Calculations on a Pt3Si(110) slab (C2/m) (13.6-Å-thick slab) with PBEsol yield a surface energy of 1.65 J/m².
Calculations on the (10-11) surface of CuAl4 (R-3m) (12.1 Å film) with LDA (remark: doubtful: it includes the strain energy of another functional's geometry) yield a surface energy of 1.10 J/m².
Calculations on a ZnMoN2(11-20) slab (P63mc) (4.3-Å-thick slab) with HSEsol (remark: doubtful: it includes the strain energy of another functional's geometry) yield a surface energy of 2.18 J/m².
Calculations on a Ni4AgS8(001) slab (F-43m) (9.6-Å-thick slab) with PBEsol yield a surface energy of 0.35 J/m².
With PET-OMat-S (machine-learned potential), we obtain for a Cs2VF4(100) slab (I4/mmm) (10.6-Å-thick slab) (remark: not the ground state) a surface energy of 0.34 J/m².
With AM05, we obtain for an Al2MnWO8(100) slab (Cmmm) (9.3-Å-thick slab) (remark: doubtful: it includes the strain energy of another functional's geometry) a surface energy of 2.25 J/m².
With PET-OMat-S (machine-learned potential), we obtain for an YSc2Al(110) slab (P4mm) (7.0-Å-thick slab) a surface energy of 0.98 J/m².
With GAM, we obtain for an ordered Sn0.25Ge0.75(11-20) slab (R-3) (15.5-Å-thick slab) (remark: doubtful: it includes the strain energy of another functional's geometry) a surface energy of 0.44 J/m².
Calculations on the (110) surface of PbClBr (Pnma) (7.8 Å film) with r2SCAN yield a surface energy of 0.19 J/m².
With EAM (force field), we obtain for a Co3Cu2Al2(11-20) slab (R3m) (3.9-Å-thick slab) a surface energy of 1.70 J/m².
Calculations on a FeAuSb4(110) slab (P2/m) (9.4-Å-thick slab) with MS-PBEl (remark: doubtful: it includes the strain energy of another functional's geometry) yield a surface energy of 0.60 J/m².
Calculations on an ordered Ga0.2Al0.8N(100) slab (I-4) (7.0-Å-thick slab) with LDA (remark: doubtful: it includes the strain energy of another functional's geometry) yield a surface energy of 4.34 J/m².
With HSE06, we obtain for an ordered Ga0.2Al0.8As0.6Sb0.4(100) slab (I-4m2) (6.2-Å-thick slab) a surface energy of 0.72 J/m².
With EAM (force field), we obtain for the (0001) surface of NiCu2 (P-3m1) (12.2 Å film) a surface energy of 2.05 J/m².
Calculations on a CuZn2Al(100) slab (I4/mmm) (3.8-Å-thick slab) with r2SCAN+D4 yield a surface energy of 1.37 J/m².
Calculations on an ordered In0.2Al0.8P0.2As0.8(010) slab (Cm) (4.0-Å-thick slab) with PET-OMAD-S+D3(BJ) (machine-learned potential) yield a surface energy of 0.90 J/m².
Calculations on a Pb4SnSSe4(010) slab (C2/m) (8.5-Å-thick slab) with MACE-MPA-0 (machine-learned potential) yield a surface energy of 0.19 J/m².
Calculations on a Ca8RhAg2(100) slab (C2/m) (8.7-Å-thick slab) with HSE06 (remark: doubtful: it includes the strain energy of another functional's geometry) yield a surface energy of 0.59 J/m².
Calculations on a Sc5SiS5(100) slab (C2/m) (5.5-Å-thick slab) with BEEF-vdW (remark: doubtful: it includes the strain energy of another functional's geometry) yield a surface energy of 1.51 J/m².
With PET-MAD-S 1.6 (machine-learned potential), we obtain for a KAgF3(001) slab (Pnma) (12.0-Å-thick slab) (remark: doubtful: the cells may differ in a second way, such as a distortion that only some of them made, so their differences needn't come from the stated change) a surface energy of 0.32 J/m².
With PET-OMat-S+D3(BJ) (machine-learned potential), we obtain for a ScCuSSe(110) slab (C2/m) (10.7-Å-thick slab) a surface energy of 0.96 J/m².
With PBEsol, we obtain for the (110) surface of CaYAuSn (F-43m) (5.2 Å film) a surface energy of 0.72 J/m².
Calculations on a Sr3AsBi(100) slab (Pmmn) (9.6-Å-thick slab) with PBEsol yield a surface energy of 0.71 J/m².
Calculations on the (001) surface of YMoN3 (C2/c) (8.6 Å film) with PET-OMAD-S (machine-learned potential) yield a surface energy of 1.50 J/m².